First-principles data

When CrAu8Ag2 (P-1) is calculated with PET-OMat-S (machine-learned potential) (remark: not the ground state), the bulk modulus B is 108 GPa.
We ran HSE06 on α-Na2Cr2O7 (P-1) and found that its lattice parameter a is 7.100 Å, its b lattice parameter is 7.028 Å and its c lattice constant is 7.486 Å.
We ran PET-OMAD-S (machine-learned potential) on Pt₄Au intermetallic (I4/m) and found that its E_form is 0.05 eV/atom.
When CdHg2S3 (Cm) is calculated with HISS+SOC, the theoretical widest DOS gap near the Fermi level EF is 1.403 eV and the theoretical gap between the highest occupied and lowest unoccupied levels is 1.403 eV.